When the aqueous cleavage of the Si-Si bond of SiH(OH)-SiH2 in the ring SiH(OH)(SiH2)3 (a cluster model of amorphous silicon) by HF (3 further explicit waters, etchant at 1 mol/L, associative path) is calculated with ωB97M-V/SMD//B3LYP-D4 (remark: this method missed its lab check), the E_elec(PC) rel. to isolated reactants is -186.5 kJ mol⁻¹. We ran ωB97M-V/SMD//B3LYP-D4 on the aqueous cleavage of the Si-O bond of Si(OH)2F-OSi(OH)3 (a cluster model of SiO2) by H2F3⁻ (3 further explicit waters, etchant at 1 mol/L, associative path) (remark: this method missed its lab check) and found that its E_elec(PC) rel. to isolated reactants is -106.1 kJ mol⁻¹. When the aqueous cleavage of the Si-N bond of Si(OH)3-NHSiH3 (a cluster model of silicon nitride) by water (helped by H3PO4) (3 further explicit waters, etchant at 1 mol/L, associative path) is calculated with ωB97M-V/SMD//B3LYP-D4 (remark: this method missed its lab check), the E_elec(PC) rel. to isolated reactants is -90.0 kJ mol⁻¹. When the aqueous cleavage of the Ge-O bond of Ge(OH)2F-OSiH3 (a cluster model of SiGe's oxide) by H2O2 (keeping its O-O bond) (3 extra explicit H2O, [etchant] = 1 M, associative pathway) is calculated with ωB97M-V/SMD//B3LYP-D4 (remark: this method missed its lab check), the E_elec(PC) rel. to isolated reactants is -31.4 kJ mol⁻¹. When the H2SO4-assisted Si(OH)3-N(SiH3)2 + H2O reaction (aqueous Si–N cleavage, silicon nitride cluster model) (1 M pre-complexed etchant, +3 explicit H2O, associative route) is calculated with ωB97M-V/SMD//B3LYP-D4 (remark: this method missed its lab check), the E_elec(PC) rel. to isolated reactants is -65.6 kJ mol⁻¹. When the aqueous cleavage of the Ge-F bond of [GeF4-F]⁻ by water (3 further explicit waters, in pure water, associative path) is calculated with ωB97M-V/SMD//B3LYP-D4 (remark: this method missed its lab check), the E_elec(PC) rel. to isolated reactants is -50.3 kJ mol⁻¹. When the oxidation of the Si–Ge bond in the SiGe cluster model Si(SiH3)2(OH)-GeH3 by H2O2 in aqueous solution (explicit solvation by 3 extra waters, 1 molar etchant, oxidation in more than one elementary step) is calculated with ωB97M-V/SMD//B3LYP-D4 (remark: this method missed its lab check), the E_elec(PC) rel. to isolated reactants is -488.0 kJ mol⁻¹. We ran ωB97M-V/SMD//B3LYP-D4 on Si-Ge bond breaking by H2O, with assistance from H3PO4, in the water-solvated Si(GeH3)(OH)2-GeH3 cluster model of SiGe (3 extra explicit H2O, [etchant] = 1 M, associative pathway) (remark: this method missed its lab check) and found that its E_elec(PC) rel. to isolated reactants is -134.0 kJ mol⁻¹. When Ge–Si bond cleavage in Ge(SiH3)(OH)2-SiH3 (a cluster model of SiGe) by HF2⁻ in aqueous solution (3 extra explicit H2O, [etchant] = 1 M, associative pathway) is calculated with ωB97M-V/SMD//B3LYP-D4 (remark: this method missed its lab check), the E_elec(PC) rel. to isolated reactants is -92.2 kJ mol⁻¹. When the aqueous cleavage of the Hf-O bond of Hf(OH)3-OTi(OH)3 (a cluster model of doped or mixed HfO2) by H3PO4 (3 additional explicit water molecules, 1 M etchant, pathway in which the metal first binds the incoming group) is calculated with ωB97M-V/SMD//B3LYP-D4 (remark: this method missed its lab check; includes the metal's uptake of water; the metal may hold too few waters; forms with a further bridge, which can be much lower, were left out), the E_elec(PC) rel. to isolated reactants is -149.9 kJ mol⁻¹. We ran ωB97M-V/SMD//B3LYP-D4 on the aqueous cleavage of the Si-Si bond of SiH2-SiH2 in the ring SiH2(SiH2)5 (a cluster model of amorphous silicon) by water (in neat water with 3 additional explicit waters, associative route) (remark: this method missed its lab check) and found that its E_elec(PC) rel. to isolated reactants is -78.4 kJ mol⁻¹. We ran ωB97M-V/SMD//B3LYP-D4 on the Si(NHSiH3)2(OH)-NHSiH3 + N(CH3)4⁺/OH⁻ reaction in water (Si–N cleavage, silicon nitride cluster model) (1 M pre-complexed etchant, +3 explicit H2O, associative route) (remark: this method missed its lab check) and found that its E_elec(PC) rel. to isolated reactants is -103.6 kJ mol⁻¹. When the aqueous cleavage of the Si-O bond of Si(OSiH3)2(CH3)-OSiH3 (a cluster model of a low-k organosilicate) by HF with H3PO4 (3 further explicit waters, etchant at 1 mol/L, its parts already together, associative path) is calculated with ωB97M-V/SMD//B3LYP-D4 (remark: this method missed its lab check), the E_elec(PC) rel. to isolated reactants is -47.3 kJ mol⁻¹. We ran ωB97M-V/SMD//B3LYP-D4 on Si–O bond cleavage in Si(OH)2F-OSiH3 (SiO2 cluster model) by HF with acetic acid in aqueous solution (1 M pre-complexed etchant, +3 explicit H2O, associative route) (remark: this method missed its lab check) and found that its E_elec(PC) rel. to isolated reactants is -47.7 kJ mol⁻¹. We ran ωB97M-V/SMD//B3LYP-D4 on the wet-etch step in which HF in water breaks the Si-O bond of the SiO2 cluster model Si(OH)3-OSiH3 (1 further explicit water, etchant at 1 mol/L, associative path) (remark: this method missed its lab check) and found that its E_elec(PC) rel. to isolated reactants is -40.8 kJ mol⁻¹. We ran ωB97M-V/SMD//B3LYP-D4 on the aqueous cleavage of the Si-F bond of Si(OSiH3)3-F (a cluster model of fluorinated SiO2) by water (helped by NH4⁺) (3 extra explicit H2O, [etchant] = 1 M, associative pathway) (remark: this method missed its lab check) and found that its E_elec(PC) rel. to isolated reactants is -20.9 kJ mol⁻¹. When the aqueous cleavage of the Si-O bond of SiF3-OSiH3 (a cluster model of SiO2) by two HF (3 further explicit waters, etchant at 1 mol/L, its parts already together, associative path) is calculated with ωB97M-V/SMD//B3LYP-D4 (remark: this method missed its lab check), the E_elec(PC) rel. to isolated reactants is -72.0 kJ mol⁻¹. We ran ωB97M-V/SMD//B3LYP-D4 on the hydrolytic ring opening of the silicon nitride model cluster Si(NH2)2NH(SiH2NH) at the Si–N bond of Si(NH2)2-NH with H3PO4 assistance in aqueous solution (3 extra explicit H2O, [etchant] = 1 M, associative pathway) (remark: this method missed its lab check) and found that its E_elec(PC) rel. to isolated reactants is -239.7 kJ mol⁻¹. We ran ωB97M-V/SMD//B3LYP-D4 on the wet-etch step in which HF in water breaks the In-P bond of the InP cluster model In(OH)2(H2O)-PH2 (no further explicit waters, etchant at 1 mol/L, a path on which the metal first binds the new group) (remark: this method missed its lab check; includes the metal's uptake of water; the metal may hold too few waters) and found that its E_elec(PC) rel. to isolated reactants is -23.2 kJ mol⁻¹. When the aqueous cleavage of the Si-As bond of Si(OH)3-AsH2 (a cluster model of arsenic-doped silicon) by HF2⁻ (3 further explicit waters, etchant at 1 mol/L, associative path) is calculated with ωB97M-V/SMD//B3LYP-D4 (remark: this method missed its lab check), the E_elec(PC) rel. to isolated reactants is -139.6 kJ mol⁻¹. We ran ωB97M-V/SMD//B3LYP-D4 on the aqueous cleavage of the B-N bond of B(OH)2-NHBH2 (a cluster model of boron nitride) by HF (3 extra explicit H2O, [etchant] = 1 M, associative pathway) (remark: this method missed its lab check) and found that its E_elec(PC) rel. to isolated reactants is -60.5 kJ mol⁻¹. We ran ωB97M-V/SMD//B3LYP-D4 on the aqueous cleavage of the Si-O bond of Si(OSi(OH)3)(OH)2-OSi(OH)3 (a cluster model of SiO2) by HF (3 extra explicit H2O, [etchant] = 1 M, associative pathway) (remark: this method missed its lab check) and found that its E_elec(PC) rel. to isolated reactants is -70.3 kJ mol⁻¹. When Si-O bond breaking by H2O, with assistance from H2SO4, in the water-solvated Si(OSiH3)F2-OSiH3 cluster model of SiO2 (1 M pre-complexed etchant, +3 explicit H2O, associative route) is calculated with ωB97M-V/SMD//B3LYP-D4 (remark: this method missed its lab check), the E_elec(PC) rel. to isolated reactants is -19.1 kJ mol⁻¹. We ran ωB97M-V/SMD//B3LYP-D4 on the reaction in water of the OH⁻ anion with the silicon nitride model compound Si(NH2)F2-NHSiH3 to break the Si–N bond (3 extra explicit H2O, [etchant] = 1 M, associative pathway) (remark: this method missed its lab check) and found that its E_elec(PC) rel. to isolated reactants is -144.2 kJ mol⁻¹.